Q: What does DFT-PBEsol give for Sc2InGaO6 (P-3m1) (+3% uniaxial strain along [11-20])?
A: The electron effective mass m* is 0.28 m_0.

Task: estimate the DFT (LDA) result for ordered PbS₀.₅Se₀.₅ (R3m).
Answer: electron effective mass m* 0.34 m_0

Q: What does DFT (r2SCAN) give for Li₃AsO₄ (Pmn2₁)?
A: The electron effective mass m* is 0.62 m_0.

Q: What does DFT (r2SCAN) give for cubic AlBiO₃?
A: The electron effective mass m* is 0.21 m_0.

Task: estimate the DFT (LDA) result for NaCuS (P4/nmm) (+2% biaxial strain in the (001) plane).
Answer: electron effective mass m* 0.11 m_0

Task: estimate the DFT-PBE result for an ultrathin sheet of AlIn₄GaTe₃Se₃ (biaxial strain ε_∥ = -0.75%).
Answer: electron effective mass m* 0.15 m_0

Task: estimate the r2SCAN+D3(BJ) result for demicheleite-(Br) (BiSBr) (Pnma) (+3.6% strain along [010], no Poisson relaxation).
Answer: electron effective mass m* 0.45 m_0

Task: estimate the mBJ result for ordered Sn₀.₇₅Si₀.₂₅O₂ (R3̄) (uniaxial strain ε = +3% along [112̄0]).
Answer: electron effective mass m* 0.25 m_0

Q: What does optB88-vdW give for TiSiO₄ (P2) (at 5 GPa) (remark: doubtful)?
A: The electron effective mass m* is 3.53 m_0.

Q: What does DFT (LDA) give for OsSbSe (P2₁/c) ((001) in-plane biaxial strain of +2.4%) (remark: doubtful)?
A: The electron effective mass m* is 0.56 m_0.

Task: estimate the DFT-PBEsol result for In2Ga3Al3N8 (Pm).
Answer: electron effective mass m* 0.18 m_0

Task: estimate the DFT-PBEsol result for ScYO3 (R3c) (-1.5% uniaxial strain along [0001]).
Answer: electron effective mass m* 0.96 m_0

Q: What does optB88-vdW give for α-Bi2SeO5 (Aem2) (+1.5% uniaxial strain along [001], other dimensions held)?
A: The electron effective mass m* is 0.59 m_0.

Q: What does DFT-PBEsol give for ordered Cd₀.₇₅Zn₀.₂₅S₀.₅Se₀.₅ (R3m) (+3% (112̄0) biaxial strain, out-of-plane dimension fixed)?
A: The electron effective mass m* is 0.07 m_0.

Task: estimate the GLLB-SC result for In3AlP3As (P3m1) (+0.75% uniaxial strain along [0001]).
Answer: electron effective mass m* 0.10 m_0

Task: estimate the DFT (LDA) result for PbCdTe₂ (P3m1).
Answer: electron effective mass m* 0.30 m_0

Q: What does DFT (r2SCAN) give for ScLuAl₂S₆ (P2₁/c)?
A: The electron effective mass m* is 1.34 m_0.

Q: What does DFT-PBEsol give for KYHf₂O₆ (Amm2) (in the unit cell of KLaHf₂O₆) (remark: doubtful)?
A: The electron effective mass m* is 1.05 m_0.

Q: What does DFT-PBEsol give for tetragonal CaTiO₃ (I4/mcm) (uniaxial strain ε = -1% along [110]) (remark: doubtful)?
A: The electron effective mass m* is 0.74 m_0.

Q: What does GFN1-xTB (tight binding) give for ordered Sn₀.₂₅Si₀.₇₅C (Cm) (remark: doubtful)?
A: The electron effective mass m* is 0.63 m_0.

Q: What does DFT (LDA) give for Hf₃SnO₈ (P4̄3m)?
A: The electron effective mass m* is 0.84 m_0.

Q: What does DFT-PBE give for Ga₃Sc₂AlPN₅ (P3)?
A: The electron effective mass m* is 0.46 m_0.

Task: estimate the DFT (LDA) result for K₂AgAlCl₆ (Fm3̄m) (+1.6% (001) biaxial strain, out-of-plane dimension fixed).
Answer: electron effective mass m* 0.30 m_0

Task: estimate the DFT (r2SCAN) result for Pd₃P₂S₈ (P3̄m1) (-1.5% (0001) biaxial strain, out-of-plane dimension fixed) (remark: doubtful).
Answer: electron effective mass m* 1.17 m_0

Task: estimate the DFT-PBEsol result for Cs₃LuBr₆ (Fm3̄m) (at 1 GPa).
Answer: electron effective mass m* 0.36 m_0

Task: estimate the PBE+U result for KBiHf2O6 (Amm2).
Answer: electron effective mass m* 1.07 m_0

Q: What does DFT-PBE give for ordered PbZr₀.₅Ti₀.₅O₃ (Amm2)?
A: The electron effective mass m* is 0.96 m_0.

Q: What does DFT (r2SCAN) give for Zn2SSe (Cm) (+0.5% biaxial strain in the (100) plane)?
A: The electron effective mass m* is 0.16 m_0.

Task: estimate the LAK result for ordered Sn₀.₅Ge₀.₅N (P2₁/c) (remark: doubtful).
Answer: electron effective mass m* 0.52 m_0

Q: What does DFT (r2SCAN) give for ordered AlAs₀.₁₂₅P₀.₁₂₅Sb₀.₇₅ (Amm2) (applied [001]–[100] shear of +3.6%)?
A: The electron effective mass m* is 0.23 m_0.

Q: What does WC give for Ga₃SbN₄ (Cm) (in the unit cell of Ga₃AlN₄)?
A: The electron effective mass m* is 0.46 m_0.

Q: What does r2SCAN+D3(BJ)-ATM+SOC give for ordered In₀.₂₅Ga₀.₂₅Al₀.₅N (P6̄m2)?
A: The electron effective mass m* is 0.19 m_0.